Compound & Space group & Theory & Mean atomic volume [Å³ per atom] \\
\hline
Pt3TeS3Se2 & P3m1 & rev-vdW-DF2 & 20 \\
tetragonal AuInSn4 & I-4m2, No. 119 & BEEF-vdW & 28 \\